compound  space group  case  theory  remark  result  experiment
defect chalcopyrite mercury gallium selenide  -  uniaxial [001] strain of -1.5%  PBEsol  doubtful  mean electronic relative permittivity 9.059; long-wavelength refractive index (mean over directions) 3.010  -
wurtzite aluminium phosphide  P6₃mc  -  GW (G₀W₀@PBE)  -  computed smallest direct gap 3.260 eV  AlP (F-43m): smallest direct gap 3.6 eV (298 K)
Ge₅S₂Se₃  R3̄m  -  PBEsol  -  formation energy -0.3 eV per atom  -
Sr₂HfZrO₆  P4/mbm  -  AM05  -  computed band gap 3.7 eV  -
TaC (tantalum monocarbide)  P6₃/mmc  -  PBEsol  doubtful  mean Fermi velocity 5.993 10⁵ m/s  -
In₂Ga₂AsSb₃  Cm  biaxially strained by +0.5% in the (001) plane  r2SCAN  -  volume 30 Å³ per atom  -
2H-silver gallium oxide  -  -  PBE0+D4  -  computed band gap 2.9 eV  AgGaO2 (α, delafossite, R-3m): band gap 2.38 eV
Ga₂BAs₃  P3m1  biaxially strained by +1% in the (0001) plane  MACE-MPA-0 (machine-learned potential)  -  lowest optical phonon at the zone centre (negative if imaginary) 58.50 cm⁻¹  -
Pt₉Al₂Ge  P3̄m1  -  SevenNet-l3i5 (machine-learned potential)  -  shear modulus (Hill average) 62.03 GPa; Young's modulus (Hill average) 169.7 GPa; elastic constant C11 306.8 GPa; elastic constant C12 173.0 GPa; elastic constant C13 165.8 GPa; elastic constant C33 304.3 GPa  -
RuCoNiAl6  P3m1  -  PBEsol  -  volume 15 Å³ per atom  -
GaAlN2  R-3m  -  SCAN  -  volume 9 Å³ per atom  -
HfZr  P-6m2  +2% biaxial strain in the (0001) plane, other dimensions held  PBEsol  without LO-TO splitting  highest zone-center phonon frequency 125 cm⁻¹  -
TaWSSe3  P3m1  +1.5% biaxial strain in the (0001) plane  r²SCAN+rVV10  -  volume 21 Å³ per atom  -
Hf5CrIn2  I4/mcm  -  PBE  -  lattice constant a 11.20 Å; lattice constant c 5.450 Å  -
K₂ClBr  R3̄m  -  PBE  -  volume 35 Å³ per atom  -
NbS₂ (niobium disulphide)  -  2D form  r2SCAN  doubtful  density of states within about 0.2 eV of the Fermi level 0.624 states/eV per atom  -
14H-silicon carbide  -  biaxially strained by +3% in the (101̄0) plane  GFN1-xTB (tight binding)  -  hole mass (harmonic mean over directions) 1.031 m_e; energy relative to the unstrained cell 27.36 meV/atom; mean in-plane stress, positive in tension 12.45 GPa  unstrained SiC (4H, P63mc): hole mass 1 m_e (300 K)
tellurium-I  -  -  optB88-vdW  -  bulk modulus 45 GPa  bulk modulus 23.02 GPa (hexagonal)
Fe₂SeTe  P6̄m2  -  PBEsol  doubtful  volume 16 Å³ per atom  -
CoRh₂NiAl₄  I4mm  -  optB88-vdW  doubtful: it includes the strain energy of another functional's geometry  formation energy -0.8 eV per atom  -
MgCo₆Si₆  P6/mmm  -  r2SCAN  -  density of states within about 0.4 eV of the Fermi level 0.420 states/eV per atom  -
LaYO₃ (lanthanum yttrium oxide)  P3̄m1  biaxially strained by -3% in the (0001) plane  PBEsol  -  strain normal to the (0001) plane 3.593 %  -
SiGe  Pmma  (010) plane strained biaxially by -3%, remaining dimensions unchanged  rSCAN  -  lowest optical phonon at the zone centre (negative if imaginary) 98.19 cm⁻¹  -
CaSbI  Fmmm  -  LDA  -  lowest optical phonon at the zone centre (negative if imaginary) 43.78 cm⁻¹  -
CsVI₃  P6₃/mmc  ferromagnetic configuration  LDA  -  net magnetic moment 0.6 μB per atom  -
Na₃HF₂  C2/m  uniaxially strained by +1.6% along [100], zero transverse strain  rev-vdW-DF2  -  computed smallest direct gap 4.182 eV  -
PdPt₃Ge₂Si₂  Pm  biaxially strained by -2.4% in the (001) plane  PBE  -  longest distance from Si to its first shell of neighbours 2.898 Å; strain normal to the (001) plane 2.689 %  -
Ga₆Te₃SeS₂  -  2D form  LDA  doubtful  electron affinity 4.2 eV  -
cubic perovskite caesium germanium iodide  -  -  PBEsol  -  bulk modulus 22 GPa  -
PrAu2Al2  P4/nmm  -  PBEsol  -  volume 20 Å³ per atom  -
Al3B3N4As2  P3m1  -  revTPSS  doubtful: it includes the strain energy of another functional's geometry  formation energy -0.1 eV per atom  -
Al4SeS3  P3m1  on the lattice of Ga4SeS3  revPBE+D3(BJ)  -  mean electron effective mass 0.46 electron masses  -